DFT results

r2SCAN run on Sr3Al2SnGe (Imm2, orthorhombic) finished: density of states within about 0.2 eV of the Fermi energy = 0.271 states/eV per atom
HSEsol run on MnSb2 (I4/mcm) finished: minimum optical phonon frequency ω_min at the Γ point (imaginary modes negative) = 47.54 cm^-1